Simulation summary

Mo₂N (I4₁/amd), (100) surface
functional: r²SCAN
surface energy: 2.02 J/m²

OsAl (Pm-3m), (310) surface
functional: r²SCAN
work function: 4.37 eV

Te₃Tl₅ (I4/mcm)
functional: r²SCAN+rVV10
shear modulus: 15 GPa
Young's modulus: 38 GPa

MnMoO₆Se (P2₁2₁2)
functional: r²SCAN+U+rVV10
barrier to sliding: 21.82 meV/Å²
barrier to sliding, at the harder gap if there are two: 21.82 meV/Å²

Mg₂O₈V₃ (P6₃mc)
functional: HSE06
remark: the magnetic order is undecided
largest atomic moment: 0.79 μB
magnetisation: 0.26 T
lead of parallel spins over the best other order: 0.0 meV per magnetic atom

ordered Ga₀.₅Al₀.₅O (R3̄m)
functional: r²SCAN
bulk modulus: 177 GPa

CsLuS₃Zn (Cmcm)
functional: r²SCAN
formation energy: -1.75 eV per atom

4Hb-TaS2 (P63/mmc)
functional: r²SCAN
formation energy: -1.19 eV per atom
lab value: TaS2 (phase not stated): formation enthalpy -84.6 kcal/mol (298 K)

AgGaTe₃Zn (I4̄2d)
functional: r²SCAN
shear modulus: 20 GPa
Young's modulus: 53 GPa

BiGa₂P (I4̄2d), substitutional beryllium impurity at the gallium site (BeGa)
functional: the study of a defect (r²SCAN, against HSE06's band edges)
defect's formation energy in mid-gap, under the growth that favours it: 0.40 eV

CNbTi (P3m1), (101̄3) surface
functional: r²SCAN
surface energy: 2.30 J/m²

Td-IrNbTe₄
functional: r²SCAN+rVV10
formation energy: -0.47 eV per atom

C₄Ti₂V₃ (C2/m), zinc interstitial defect (Znᵢ)
functional: r²SCAN
binding energy of one added Zn atom: -3.69 eV
voltage for one added Zn atom: -1.84 V
volume that one added Zn atom takes up: 14.6 Å³
change of the cell's net moment with one Zn atom added: 0.00 μB

Sr7Al12WO24Se2 (Cm)
functional: r²SCAN
volume: 17.4 Å³ per atom

Al₃CuEr₃Ge₂ (P6̄2m), (112̄0) surface
functional: PBEsol
surface energy: 1.38 J/m²

BeCdGe2As4 (I-4), start: r²SCAN
functional: G0W0@r²SCAN
least direct gap by G0W0 from r2SCAN: 1.18 eV
excess of the least direct gap over the band gap by G0W0 from r2SCAN: 0.03 eV